Computed values

Compound, Space group, System, Theory, Work function [eV]
(001)-oriented MoHfSi surface, Pnma, film thickness 16.3 Å, PBEsol, 4.3
(11-20)-oriented NiCoMoSi3 surface, R3m, film thickness 7.5 Å, PBE, 4.6
(100)-oriented Ti2CN surface, Pmmn, film thickness 9.0 Å, optB88-vdW, 3.9
ScRuGe, P-62m, "(10-10) surface, 11.9 Å film", PBEsol, 4.0
(11-20)-oriented delta-SnAu surface, -, film thickness 6.5 Å, LDA, 4.6
(10-10)-oriented NbMoAs2 surface, P-3m1, film thickness 5.8 Å, PBE, 4.6
PdNiSi2, Pmn21, "(100) surface, 5.1 Å film", PBE, 4.5
rhodium aluminide, -, "(110) film, t ≈ 8 Å, outermost Al atoms replaced with Zr", PBEsol, 4.0